First-principles data

CVZr (P2$_{1}$/m) was studied in DFT (r2SCAN), where its ⟨d$_{NN}$⟩ (Zr site, 3-fold coordination) equals 2.291 Å.